Calculated properties

Ta6NbC7 (space group Immm), +2% biaxial strain in the (010) plane
functional: GGA-PBEsol
density of states within about 0.4 eV of the Fermi level: 0.333 states/eV per atom
energy relative to the unstrained cell: 22.67 meV/atom
mean in-plane stress, positive in tension: 15.55 GPa

Li2Au3Cl6 (lithium gold chloride) (space group C2/m, #12), at 3 GPa
functional: PBEsol+D3(BJ)
remark: doubtful
density of states within about 0.4 eV of the Fermi level: 0.350 states/eV per atom

TiFe5Co6 intermetallic (space group P2/m, #10), shear strain of +0.75% between the [001] and [010] directions
functional: LDA
remark: doubtful
density of states within about 0.4 eV of the Fermi level: 1.071 states/eV per atom
spin polarisation near the Fermi level: -49.08 %

MnFeAs (manganese iron arsenide) (space group P4/nmm, #129), +1.5% biaxial strain parallel to (001), zero out-of-plane strain
functional: GGA-PBEsol
density of states within about 0.4 eV of the Fermi level: 0.745 states/eV per atom
largest spin moment on one atom: 3.096 μB
energy relative to the unstrained cell: 5.578 meV/atom
mean in-plane stress, positive in tension: 4.205 GPa
measured: unstrained MnFeAs (tetragonal, P4/nmm): ordered moment 3.6 μB (for Mn, 290 K)

Nb1 S1 Se3 Ta1 (space group P3m1, #156), biaxial ε_∥ = +1.5%, (0001) plane
functional: r²SCAN
remark: doubtful
density of states within about 0.4 eV of the Fermi level: 0.668 states/eV per atom

Rh5B4 (rhodium boride) (space group P63/mmc, #194), at 6 GPa
functional: GGA-PBEsol
density of states within about 0.4 eV of the Fermi level: 0.320 states/eV per atom

Ge2 O3 Sn1 (space group P4/mmm, #123)
functional: r²SCAN
density of states within about 0.4 eV of the Fermi level: 0.240 states/eV per atom

TiNbW2Co8 intermetallic (space group P3m1, #156)
functional: GGA-PBEsol
density of states within about 0.4 eV of the Fermi level: 1.473 states/eV per atom
spin polarisation near the Fermi level: -2.83 %
largest spin moment on one atom: 0.397 μB

Re4S3Se5 (space group Cm)
functional: LDA
density of states within about 0.4 eV of the Fermi level: 0.303 states/eV per atom

Ta3Mo3Co7 (space group R3m)
functional: r²SCAN
density of states within about 0.4 eV of the Fermi level: 1.041 states/eV per atom

Fe2 Ge1 O4 (space group Fd-3m, #227), without spin polarization
functional: GGA-PBE
remark: doubtful
density of states within about 0.4 eV of the Fermi level: 0.830 states/eV per atom

InAgO (indium silver oxide) (space group Cmme, #67)
functional: GGA-PBE
remark: doubtful: the average over energy may be far from the value at the Fermi level itself, and can even change the other way
density of states within about 0.4 eV of the Fermi level: 0.127 states/eV per atom